Simulation summary

compound & space group & method & calculated energy band gap [eV] \\
\hline
K$_{4}$TlAgS$_{4}$ & No. 23 & r2SCAN meta-GGA & 1.72 \\
SrBi$_{5}$O$_{9}$ & No. 1 & HSE06 hybrid DFT & 1.57 \\